Computed values

Crystal & Symmetry & System & Method & Remark & Substitution energy E$_{sub}$ [eV] \\
\hline
W$_2$S$_3$Se & C2/m, #12 & $\mathrm{Cr_{W}}$ (next to 4 S and 2 Se), 1 in 8 & MACE-MPA-0+D3(BJ) (machine-learned potential) & - & 1.1 \\
α-Pb$_3$V$_2$O$_8$ & - & $\mathrm{Al_{Pb}}$ (8-fold site), 1 in 6 & DFT (PBE) & doubtful: it includes the strain energy of another functional's geometry & -1.3 \\
α-SnO & P4/nmm & Ga substituting for Sn, 1 in 16 & SevenNet-l3i5 (machine-learned potential) & doubtful: it includes the strain energy of another functional's geometry & 0.5 \\
GeSi$_4$C$_4$Sn & P3m1, #156 & $\mathrm{B_{C}}$ (site 1 of 4), 1 in 12 & DFT (PBEsol) & doubtful: it includes the strain energy of another functional's geometry & -0.2 \\